Task: estimate the CAM-B3LYP result for MgIn2SnAs4 in Fmm2.
Answer: calculated energy band gap 3.19 eV

Task: estimate the mBJ result for Ba4Al6O12Te in I-43m.
Answer: calculated energy band gap 4.84 eV

Q: What does PBEsol give for LaCoSi2 in Cmcm (same cell size and shape as LaRhSi2)?
A: The calculated energy band gap is 0.00 eV.

Task: estimate the LAK result for PbO2 in I41/amd.
Answer: calculated energy band gap 0.20 eV
Measurements on PbO2 (β, P42/mnm) find an optical gap of 1.7 eV.

Q: What does HSE06 give for Mn2Pt10AsP in I4/mmm (spin-unpolarized)?
A: The calculated energy band gap is 0.00 eV.

Task: estimate the HSE06 result for Ti2GeSiO8 in I-4.
Answer: calculated energy band gap 4.19 eV

Q: What does HSE06 give for Rh2NiCuAl4 in Amm2 (under 10 GPa pressure)?
A: The calculated energy band gap is 0.00 eV.

Task: estimate the PBEsol+D3(BJ) result for AlO in P41212 (on the lattice of GaO).
Answer: calculated energy band gap 3.09 eV

Q: What does HSE06 give for Sc3GaAl2N6 in Cm (-1.6% uniaxial strain along [001])?
A: The calculated energy band gap is 3.47 eV.

Q: What does HSE06 give for Cd4Co in Ibam?
A: The calculated energy band gap is 0.00 eV.

Q: What does PBEsol give for SrLa2Se2F4 in I4/mmm?
A: The calculated energy band gap is 1.29 eV.

Task: estimate the revTPSS result for Ga3Al3N4P2 in P3m1 ([11-20] axis strained uniaxially by -4.5%).
Answer: calculated energy band gap 0.00 eV

Q: What does HSE06 give for Ag4CuAuBi2Te8 in I-4m2 (same cell size and shape as Ag4CuAuV2Te8)?
A: The calculated energy band gap is 0.00 eV.

Q: What does HSE06 give for Cs2CaZn2S4 in C2/m ([010] axis strained uniaxially by +1%)?
A: The calculated energy band gap is 3.60 eV.

Task: estimate the PBEsol result for YSi2 in C2/c (on the lattice of NpSi2).
Answer: calculated energy band gap 0.00 eV
When unstrained YSi2 (phase not stated) is measured, the band gap is 0 eV (metallic, no gap).

Task: estimate the HSE06 result for MnZr3O8 in R-3m (same cell size and shape as MnRh3O8).
Answer: calculated energy band gap 3.30 eV

Q: What does LDA (VWN) give for Ag3Cu3Pt in Cmcm (+1% equibiaxial strain in (100))?
A: The calculated energy band gap is 0.00 eV.

Task: estimate the PBE0 result for Na3CrCl6 in P-31c.
Answer: calculated energy band gap 5.11 eV

Q: What does HSE06 give for LaAgW2O8 in I-4 ([110] axis strained uniaxially by +0.5%)?
A: The calculated energy band gap is 4.77 eV.

Task: estimate the TM result for RbCuMgS2 in Cmme.
Answer: calculated energy band gap 2.08 eV

Task: estimate the PBEsol result for Cs2NaTiCl6 in Fm-3m (at 3 GPa).
Answer: calculated energy band gap 0.00 eV

Task: estimate the HSE03 result for Hf5MnRh4 in P4/mmm.
Answer: calculated energy band gap 0.00 eV

Q: What does AM05 give for AuRh7 in Fm-3m ([110] axis strained uniaxially by +2.4%)?
A: The calculated energy band gap is 0.00 eV.

Task: estimate the LDA result for Sn2ZrS4Te2 in P-3m1 (under 8 GPa pressure).
Answer: calculated energy band gap 0.00 eV